Calculated properties

Within r2SCAN+D4, YSbTe4 [P4mm] is found to have a crystallographic density Dx of 6.58 g/cc, an E_hull (compound itself excluded from the hull) of 57 meV per atom and a Fermi-level density of states of 0.34 per eV per atom. Within r2SCAN+rVV10, the Au-Al compound AuAl [#62] is found to have a crystallographic density Dx of 10.89 g/cc, an E_hull (compound itself excluded from the hull) of -2 meV per atom, a cohesive energy of 4.16 eV per atom and a Fermi-level density of states of 0.23 per eV per atom. In experiments on AuAl (monoclinic B31, P21/m), the density is 10.7 g/cm³. Within rev-vdW-DF2, CaSbI₂ [#164] is found to have a crystallographic density Dx of 4.48 g/cc and an E_hull (compound itself excluded from the hull) of 47 meV per atom. Within r2SCAN+rVV10, Cs₃H₃S₂ [#85] is found to have a crystallographic density Dx of 3.75 g/cc, an E_hull (compound itself excluded from the hull) of 49 meV per atom and a cohesive energy of 2.73 eV per atom.